First-principles data

RbLiSe [P4/nmm], at 300 K / r2SCAN+rVV10 / cubic forces at classical thermal displacements percent of harmonic 22 / four phonon percent of heat carrying phonons scattering 13 / tunnelling percent of conductivity 4
Ba3ThSe7 [Imm2], at 300 K / r2SCAN+rVV10 / cubic forces at classical thermal displacements percent of harmonic 21 / four phonon percent of heat carrying phonons scattering 7 / tunnelling percent of conductivity 8
AsP5 [Cm, no. 8], 300 K / r2SCAN+rVV10 / cubic forces at classical thermal displacements percent of harmonic 14 / four phonon percent of heat carrying phonons scattering 8 / tunnelling percent of conductivity 0.00
Sr2PbF6 [Immm], at 300 K / r²SCAN / cubic forces at classical thermal displacements percent of harmonic 24 / four phonon percent of heat carrying phonons scattering 10 / tunnelling percent of conductivity 13
Rb2SiAs2 [Ibam, no. 72], 300 K / r2SCAN+rVV10 / cubic forces at classical thermal displacements percent of harmonic 21 / four phonon percent of heat carrying phonons scattering 9 / tunnelling percent of conductivity 7
LaCaPS [R3m, no. 160], 300 K / r2SCAN+rVV10 / cubic forces at classical thermal displacements percent of harmonic 16 / four phonon percent of heat carrying phonons scattering 7 / tunnelling percent of conductivity 1
barium zirconium nitride BaZrN2 [P4/nmm, no. 129], 300 K / r²SCAN / cubic forces at classical thermal displacements percent of harmonic 14 / four phonon percent of heat carrying phonons scattering 12 / tunnelling percent of conductivity 4
La-Au-Bi compound La3Au3Bi4 [I-43d, no. 220], 600 K / r2SCAN+rVV10 / cubic forces at classical thermal displacements percent of harmonic 28 / four phonon percent of heat carrying phonons scattering 8 / tunnelling percent of conductivity 16